DFT results

[r²SCAN+rVV10] Cd4ZnTe5 in R3m, (01-120) surface, ending in Cd4ZnTe5 over Cd4ZnTe5, from the bulk band edges: ionization energy = 5.40 eV
[r²SCAN] antiperovskite Ca3SnO in Pm-3m, (110) surface, ending in half a plane of Ca over CaSnO, from the bulk band edges (remark: The ionisation energy lies outside the usual range, so it may be wrong): ionization energy = 1.75 eV
[HSE06] double perovskite La₂MgPtO₆, (001) surface, a half-occupied layer of La₂O₂ termination above 2 O, from the bulk band edges: ionization energy = 4.49 eV
[r²SCAN] vanadium(II) selenide in P6₃/mmc, No. 194, (11-20) surface, Se termination above V, from the bulk band edges: ionization energy = 4.94 eV
[r²SCAN] wurtzite-stannite copper zinc tin sulphide, (110) surface, S termination above Zn, from the bulk band edges: ionization energy = 4.90 eV; vs observed: Cu2ZnSnS4 (I-4): ionisation energy = 5.28 eV (single crystal, XPS)
[HSE06] kotoite-type cadmium orthoborate, (010) surface, O termination above B, 2 O and 3 Cd, from the bulk band edges: ionization energy = 8.79 eV
[r²SCAN+U] BaFe₄O₇ in P6₃/m, No. 176, (0001) surface, Fe termination above 3 O, from the bulk band edges: ionization energy = 5.04 eV
[r²SCAN] cryolite-type sodium hexafluorogallate, (010) surface, F termination above F, from the bulk band edges: ionization energy = 9.43 eV
[HSE06] dibismuth triselenide in C2/m, No. 12, (40-1) surface, Se termination above Bi, Se, Bi and Se, from the bulk band edges: ionization energy = 5.34 eV
[HSE06] Ca₄Mn₂O₇ in Cmce, No. 64, (100) surface, 2 O termination above 2 Ca, from the bulk band edges: ionization energy = 4.07 eV
[HSE06] rock salt magnesium monoxide, (210) surface, MgO termination above MgO, from the bulk band edges: ionization energy = 6.24 eV; vs observed: MgO (Fm-3m): ionisation energy = 6.7 eV (MIES)
[r²SCAN+rVV10] BaCuScTe₃ in Cmcm, No. 63, (001) surface, a half-occupied layer of BaCuTe termination above Te, from the bulk band edges: ionization energy = 4.14 eV